SrGdO4 [Cm], on the lattice of SrLaO4 by r²SCAN (remark: doubtful: the cells may be in different spin or electronic states, so their differences needn't come from the stated change; without LO-TO splitting) -> top optical phonon 1168 cm-1
chalcopyrite CdGeP2 [I-42d] by PBE0 (remark: without LO-TO splitting) -> top optical phonon 396 cm-1
Cd2HgZnSTe3 [Amm2] by r²SCAN -> energy of formation -0.5 eV/atom
Au3Fe [Pmmn] by PET-OMat-S (machine-learned potential) -> lowest optical phonon at the zone centre (negative if imaginary) 41.71 cm⁻¹